Within rev-vdW-DF2, an ordered monolayer of the carboxylic acid C13H10O2 (R-COOH → RCOO* + ½ H2, R = biphenyl-4-yl) on bare Ir(111) (3.93 molecules per nm², 2 per cell) is found to have a mean molecule–substrate bond count of 2 per molecule and a mean bond length between adsorbate O and surface Ir of 2.11 angstrom. An ordered monolayer of the phosphonic acid C6H7O3P (R-PO(OH)2 → RPO3H* + ½ H2, R = phenyl) on bare TiC(100) surface (grafting density 3.06 molecules/nm², 2 per simulation cell) was studied in rev-vdW-DF2, where its mean molecule–substrate bond count equals 2 per molecule and its mean bond length between adsorbate O and surface Ti equals 2.06 angstrom. Within rev-vdW-DF2, an ordered monolayer of the carboxylic acid C13H10O2 (R-COOH → RCOO* + H*, R = biphenyl-4-yl, H* on a surface anion) on bare GaN(10$\bar{1}$0) surface (grafting density 4.06 molecules/nm², 2 per simulation cell) is found to have a mean molecule–substrate bond count of 1.5 per molecule and a mean bond length between adsorbate O and surface Ga of 1.95 angstrom. An ordered monolayer of the sulfonic acid C6H6O3S (R-SO3H → RSO3* + H*, R = phenyl, H* on a surface anion) on bare RuO2(110) (2.55 molecules per nm², 1 per cell) was studied in rev-vdW-DF2 (remark: r2SCAN+rVV10's magnetism here may be an artefact; without spin, though the layer may be magnetic), where its mean molecule–substrate bond count equals 2 per molecule and its mean bond length between adsorbate O and surface Ru equals 2.12 angstrom. An ordered monolayer of the thiol C7H8S (R-SH → RS* + H*, R = benzyl, H* on a surface anion) on bare AlN(10$\bar{1}$0) surface (grafting density 3.24 molecules/nm², 1 per simulation cell) was studied in rev-vdW-DF2, where its mean molecule–substrate bond count equals 2 per molecule and its mean bond length between adsorbate S and surface Al equals 2.46 angstrom. An ordered monolayer of the carboxylic acid C13H10O2 (R-COOH → RCOO* + ½ H2, R = biphenyl-4-yl) on unmodified nickel (111) (grafting density 3.85 molecules/nm², 2 per simulation cell) was studied in rev-vdW-DF2, where its mean molecule–substrate bond count equals 2 per molecule and its mean bond length between adsorbate O and surface Ni equals 1.92 angstrom. Within rev-vdW-DF2, an ordered monolayer of the carboxylic acid C3H6O2 (R-COOH → RCOO* + ½ H2, R = ethyl) on bare RuAl(110) surface (grafting density 3.19 molecules/nm², 2 per simulation cell) (remark: r2SCAN+rVV10's magnetism here may be an artefact) is found to have a mean molecule–substrate bond count of 2 per molecule and a mean bond length between adsorbate O and surface Ru of 2.11 angstrom. An ordered monolayer of the carboxylic acid C8H8O2 (R-COOH → RCOO* + ½ H2, R = benzyl) on unmodified rhodium (111) (grafting density 3.22 molecules/nm², 1 per simulation cell) was studied in rev-vdW-DF2, where its mean molecule–substrate bond count equals 2 per molecule and its mean bond length between adsorbate O and surface Rh equals 2.08 angstrom.